DFT results

We ran DFT (r2SCAN) on Sc6IrAg5 in Immm, orthorhombic and found that its reflectance at a wavelength of 450 nm is 33 %, its reflectance at a wavelength of 550 nm is 39 %, its reflectance at a wavelength of 633 nm is 48 % and its reflectance at a wavelength of 650 nm is 50 %. When Ag2ZnF8 in P21/c is calculated with DFT (r2SCAN), the mean Bader basin volume V_Bader of Ag is 14.2 Å^3, the mean Bader basin volume V_Bader of Zn is 8.4 Å^3 and the mean Bader basin volume V_Bader of F is 13.8 Å^3. We ran DFT (r2SCAN) on MgPd2Sn2 in Pmmn, orthorhombic and found that its 400–700 nm absorption cross section per volume of a sphere in water in the small-particle limit is 22 μm²/μm³ and its 700–1350 nm absorption cross section per volume of a sphere in water in the small-particle limit is 4.9 μm²/μm³. When SrMg2Pd2Sn2 in R-3m is calculated with DFT (r2SCAN) (remark: metallic, and in good metals electrons carry most of the heat), the bulk modulus divided by modulus of rigidity is 2.32, the longitudinal sound velocity is 3.93 km/s, the transverse sound velocity is 2.06 km/s, the mean sound velocity vm is 2.30 km/s, the Debye temperature is 241 K and the minimum lattice thermal conductivity is 0.56 W m⁻¹ K⁻¹.